Computed values

## adsorbate-free Ir (111) facet, surface Ir atom (bonded to 9 Ir, and to O of the adsorbate; 0.1 Å above the adsorbate-free surface's top heavy atom) beside the adsorbed product of the step MoO2Cl* → MoO2* + Cl* (earlier: MoO2Cl2 dissociates at its bond to Cl), areal coverage of 0.98 per square nanometer
PBEsol ΔSCF on r2SCAN+rVV10 geometries results
remark: its lab check passed, but had no case like this; the product may have lower forms
iridium 4f7/2 electron binding energy below the Fermi level after calibration against a single experimental peak: 60.72 eV
ΔBE(Ir 4f7/2) vs. the substrate peak: -0.09 eV